DFT results

With r2SCAN+rVV10, we obtain for the thallium yttrium neptunium selenide Tl3Y3NpSe8 in R-3m, #166 a Np spin moment magnitude (with SOC) of 2.90 Bohr magnetons.
Calculations on the thallium vanadium chloride Tl5V3Cl12 in P-62m, #189 with r2SCAN+U+rVV10 yield a V spin moment magnitude (with SOC) of 2.28 Bohr magnetons and a net spin moment with SOC of 7.99 μB per formula unit.
Calculations on L21 AlMnAu2 with r2SCAN yield a Mn spin moment magnitude (with SOC) of 4.10 Bohr magnetons and a net spin moment with SOC of 4.14 μB per formula unit.
With r2SCAN, we obtain for GdPt2InSi in P4/nmm a Gd spin moment magnitude (with SOC) of 7.07 Bohr magnetons.